Within r2SCAN, cubic Co20Al3B6 [Fm-3m, No. 225] (remark: metallic, and in good metals electrons carry most of the heat) is found to have a carrier thermal conductivity LσT at 300 K calculated with PBEsol of 11 W/mK, a bulk-to-shear modulus ratio of 2.05, a longitudinal speed of sound of 6.86 km/s, a transverse acoustic velocity of 3.73 km/s, a mean acoustic wave velocity of 4.16 km/s, a Debye temperature (Θ_D) of 580 K and a minimum lattice thermal conductivity κ_min of 1.8 W/mK.
tetragonal CaPd5Si [P4/mmm, No. 123] was studied in r2SCAN (remark: metallic, and in good metals electrons carry most of the heat), where its κ_e (Wiedemann–Franz, 300 K) equals 96 W/mK, its bulk-to-shear modulus ratio equals 2.78, its longitudinal speed of sound equals 4.73 km/s, its transverse acoustic velocity equals 2.33 km/s, its mean acoustic wave velocity equals 2.62 km/s, its Debye temperature (Θ_D) equals 308 K and its minimum lattice thermal conductivity κ_min equals 0.81 W/mK.
Within r2SCAN, cubic Er3Ni6Al2 [Im-3m, No. 229] (remark: metallic, and in good metals electrons carry most of the heat) is found to have a κ_e (Wiedemann–Franz, 300 K) of 13 W/mK, a bulk-to-shear modulus ratio of 1.89, a longitudinal speed of sound of 4.70 km/s, a transverse acoustic velocity of 2.62 km/s, a mean acoustic wave velocity of 2.92 km/s, a Debye temperature (Θ_D) of 348 K and a minimum lattice thermal conductivity κ_min of 0.89 W/mK.
orthorhombic Ti5ON4 [Immm, No. 71] was studied in r2SCAN (remark: metallic, and in good metals electrons carry most of the heat), where its carrier thermal conductivity LσT at 300 K calculated with PBEsol equals 30 W/mK, its bulk-to-shear modulus ratio equals 1.62, its longitudinal speed of sound equals 9.70 km/s, its transverse acoustic velocity equals 5.65 km/s, its mean acoustic wave velocity equals 6.26 km/s, its Debye temperature (Θ_D) equals 879 K and its minimum lattice thermal conductivity κ_min equals 2.6 W/mK.
Within r2SCAN, Ti2ZnC [P63/mmc] (remark: metallic, and in good metals electrons carry most of the heat) is found to have a κ_e (Wiedemann–Franz, 300 K) of 26 W/mK, a bulk-to-shear modulus ratio of 1.76, a longitudinal speed of sound of 6.66 km/s, a transverse acoustic velocity of 3.79 km/s, a mean acoustic wave velocity of 4.21 km/s, a Debye temperature (Θ_D) of 524 K and a minimum lattice thermal conductivity κ_min of 1.4 W/mK.
Within r2SCAN, cubic Ca3Ir4Si4 [I-43m, No. 217] (remark: metallic, and in good metals electrons carry most of the heat) is found to have an electronic thermal conductivity at 300 K from the Wiedemann–Franz law (PBEsol+SOC) of 5.1 W/mK, a bulk-to-shear modulus ratio of 2.43, a longitudinal speed of sound of 5.25 km/s, a transverse acoustic velocity of 2.71 km/s, a mean acoustic wave velocity of 3.03 km/s, a Debye temperature (Θ_D) of 340 K and a minimum lattice thermal conductivity κ_min of 0.85 W/mK.
Within r2SCAN, tetragonal Pd2AuZn [P4/mmm, No. 123] (remark: metallic, and in good metals electrons carry most of the heat) is found to have a κ_e (Wiedemann–Franz, 300 K) of 210 W/mK, a bulk-to-shear modulus ratio of 3.55, a longitudinal speed of sound of 4.14 km/s, a transverse acoustic velocity of 1.87 km/s, a mean acoustic wave velocity of 2.11 km/s, a Debye temperature (Θ_D) of 254 K and a minimum lattice thermal conductivity κ_min of 0.72 W/mK.
cubic HfAg2Zn [Fm-3m, No. 225] was studied in r2SCAN (remark: metallic, and in good metals electrons carry most of the heat), where its κ_e (Wiedemann–Franz, 300 K) equals 28 W/mK, its bulk-to-shear modulus ratio equals 5.17, its longitudinal speed of sound equals 3.81 km/s, its transverse acoustic velocity equals 1.49 km/s, its mean acoustic wave velocity equals 1.69 km/s, its Debye temperature (Θ_D) equals 195 K and its minimum lattice thermal conductivity κ_min equals 0.57 W/mK.
ZrCuAu [P-6m2] was studied in r2SCAN (remark: metallic, and in good metals electrons carry most of the heat), where its κ_e (Wiedemann–Franz, 300 K) equals 23 W/mK, its bulk-to-shear modulus ratio equals 3.05, its longitudinal speed of sound equals 4.21 km/s, its transverse acoustic velocity equals 2.01 km/s, its mean acoustic wave velocity equals 2.26 km/s, its Debye temperature (Θ_D) equals 262 K and its minimum lattice thermal conductivity κ_min equals 0.70 W/mK.
cubic Co2FeGa [Fm-3m, No. 225] was studied in r2SCAN (remark: metallic, and in good metals electrons carry most of the heat), where its carrier thermal conductivity LσT at 300 K calculated with PBEsol equals 120 W/mK, its bulk-to-shear modulus ratio equals 1.93, its longitudinal speed of sound equals 6.22 km/s, its transverse acoustic velocity equals 3.44 km/s, its mean acoustic wave velocity equals 3.84 km/s, its Debye temperature (Θ_D) equals 507 K and its minimum lattice thermal conductivity κ_min equals 1.4 W/mK.
Within r2SCAN, tetragonal Sr2CuN2 [I4/mmm, No. 139] (remark: metallic, and in good metals electrons carry most of the heat) is found to have a κ_e (Wiedemann–Franz, 300 K) of 22 W/mK, a bulk-to-shear modulus ratio of 2.09, a longitudinal speed of sound of 5.04 km/s, a transverse acoustic velocity of 2.73 km/s, a mean acoustic wave velocity of 3.04 km/s, a Debye temperature (Θ_D) of 344 K and a minimum lattice thermal conductivity κ_min of 0.84 W/mK.
Within r2SCAN, cubic PtCu3 [Pm-3m, No. 221] (remark: metallic, and in good metals electrons carry most of the heat) is found to have a κ_e (Wiedemann–Franz, 300 K) of 230 W/mK, a bulk-to-shear modulus ratio of 3.12, a longitudinal speed of sound of 4.61 km/s, a transverse acoustic velocity of 2.18 km/s, a mean acoustic wave velocity of 2.46 km/s, a Debye temperature (Θ_D) of 315 K and a minimum lattice thermal conductivity κ_min of 0.93 W/mK.